Simulation summary

At the GGA-PBEsol level, S incorporated on the N sublattice in tetragonal LaIr2B2N [No. 139] (substitution level 1/5) shows a density of states within about 0.4 eV of the Fermi level of 0.172 states/eV per atom. According to HSE, Ga substituting for Al (next to 6 Al and 6 Rh) in Rh2Al5 [P63/mmc] (1 in 20) has a density of states within about 0.4 eV of the Fermi level of 0.116 states/eV per atom. According to SCAN+rVV10, C incorporated on the O sublattice (site 1 of 3) in orthorhombic Sr2Cu3O5 (strontium copper oxide) [No. 65] (dopant: C, 10%) has a density of states within about 0.4 eV of the Fermi level of 0.301 states/eV per atom. According to GGA-PBEsol, a neutral vacant Zn site in tetragonal NbPd5Zn intermetallic [No. 123] (supercell size: 28 atoms) has a density of states within about 0.4 eV of the Fermi level of 0.501 states/eV per atom.